At the PET-MAD-S 1.6 (machine-learned potential) level, orthorhombic Hf₃Ir₂PdZnIn₂ (#38) shows a formation energy of -0.7 eV/atom.
According to r²SCAN, Ag7Cu3 (P4/mmm) has a formation energy of 0.0 eV/atom.